Calculated properties

According to r²SCAN, CaSnF6 (R-3) has a vibrational contribution to the free energy at 50 K of 50 meV per atom, a vibrational contribution to the free energy at 100 K of 46 meV per atom, a vibrational contribution to the free energy at 200 K of 31 meV per atom, a vibrational contribution to the free energy at 298 K of 7 meV per atom, a vibrational contribution to the free energy at 600 K of -105 meV per atom and a vibrational contribution to the free energy at 1000 K of -311 meV per atom.
According to r²SCAN, Si5O(PO4)6 (R-3) has a vibrational contribution to the free energy at 50 K of 109 meV per atom, a vibrational contribution to the free energy at 100 K of 108 meV per atom, a vibrational contribution to the free energy at 200 K of 104 meV per atom, a vibrational contribution to the free energy at 298 K of 94 meV per atom, a vibrational contribution to the free energy at 600 K of 37 meV per atom and a vibrational contribution to the free energy at 1000 K of -88 meV per atom.
According to r2SCAN+U, NaCaMn2(HPO4)2(PO4) (C2/c) has a vibrational contribution to the free energy at 50 K of 104 meV per atom, a vibrational contribution to the free energy at 100 K of 103 meV per atom, a vibrational contribution to the free energy at 200 K of 95 meV per atom, a vibrational contribution to the free energy at 298 K of 81 meV per atom, a vibrational contribution to the free energy at 600 K of 8 meV per atom and a vibrational contribution to the free energy at 1000 K of -139 meV per atom.
According to r²SCAN, La3FeGaS7 (P63) has a vibrational contribution to the free energy at 50 K of 34 meV per atom, a vibrational contribution to the free energy at 100 K of 30 meV per atom, a vibrational contribution to the free energy at 200 K of 12 meV per atom, a vibrational contribution to the free energy at 298 K of -17 meV per atom, a vibrational contribution to the free energy at 600 K of -147 meV per atom and a vibrational contribution to the free energy at 1000 K of -379 meV per atom.